DFT results

When trigonal IrZn4C3 (No. 164) is calculated with r2SCAN, the total magnetic moment per atom is 0.00 μ_B/atom.
When orthorhombic MnFeF5 (No. 63) is calculated with r²SCAN+U, the mass per unit volume is 3.63 g cm⁻³ and the formation energy with respect to competing phases is 28 meV/atom.